{"formula": "Hf3Ta4NbC8", "sg": "P2/m", "xc": "r2SCAN meta-GGA", "lattice constant a [Å]": 6.406, "lattice constant b [Å]": 3.194, "lattice constant c [Å]": 9.057}
{"formula": "ordered Sr0.75Ca0.25S", "sg": "Cmmm", "xc": "r2SCAN meta-GGA", "volume [Å³ per atom]": 27}
{"formula": "Mo6IrPt", "sg": "Pm-3", "xc": "r2SCAN meta-GGA", "density of states within about 0.4 eV of the Fermi level [states/eV per atom]": 1.048}
{"formula": "beta-zinc pyrovanadate", "sg": "C2/m", "xc": "r2SCAN meta-GGA", "calculated band gap [eV]": 2.3}